According to r2SCAN meta-GGA, intermetallic Au4Ga (Cmmm) has an interband imaginary permittivity ε″ at 0.5 eV of 77, an interband imaginary permittivity ε″ at 0.75 eV of 49, an interband imaginary permittivity ε″ at 1 eV of 35, an interband imaginary permittivity ε″ at 1.25 eV of 32, an interband imaginary permittivity ε″ at 1.5 eV of 21 and an interband imaginary permittivity ε″ at 2 eV of 8.4. At the r2SCAN meta-GGA level, intermetallic NiPd2Zn4 (I4/mmm) shows an interband imaginary permittivity ε″ at 3 eV of 8.4 and an interband imaginary permittivity ε″ at 5 eV of 5.7.